Computed values

crystal, space group, case, functional, remark, ΔE_sub [eV]
CoPtSi₂, No. 26, "Fe at the Co position, 1 out of 8", DFT-PBE, -, 0.29
Zr₄CN₃, No. 166, "Sc at the Zr position (next to 3 C and 3 N), 1 out of 16", PET-MAD-S 1.6 (machine-learned potential), -, -0.11
Ga₅BP₆, No. 156, "C at the P position (site 3 of 6), 1 out of 18", DFT-r2SCAN, -, 2.21
WGeSi, No. 107, "In at the Ge position, 1 out of 9", DFT-PBE, doubtful: it includes the strain energy of another functional's geometry, 1.29
HfSnS₄, No. 164, "In at the Sn position, 1 out of 4", PBE+D3(BJ), -, 0.84
ZrTiO₄, No. 26, "Cl at the O position (next to 1 Ti and 2 Zr), 1 out of 16", RPBE, doubtful: it includes the strain energy of another functional's geometry, 3.15
WMo3Te8, Pmm2, "I substituting for Te (site 3 of 4), 1 in 16", DFT-PBEsol, doubtful: it includes the strain energy of another functional's geometry, 1.01
cubic GaAs, -, "Ge at the Ga position, 1 out of 16", PET-OMat-S (machine-learned potential), -, 0.95
Mg₂TiGeO₆, No. 146, "Al at the Ti position, 1 out of 4", DFT-PBEsol, -, 2.88
TiMoAl₄, No. 38, "Zn at the Al position (site 3 of 4), 1 out of 24", r2SCAN+rVV10, doubtful: it includes the strain energy of another functional's geometry, 0.29
CsAl₃, No. 22, "Cd at the Al position (4-fold site), 1 out of 18", DFT (LDA), doubtful: it includes the strain energy of another functional's geometry, 0.05
SrAuAs, No. 63, "Te at the As position, (10-10) biaxial strain ε∥ = +3% (ordered-cell indexing), 1 of 8 sublattice sites", r2SCAN+D3(BJ), doubtful: it includes the strain energy of another functional's geometry, 0.12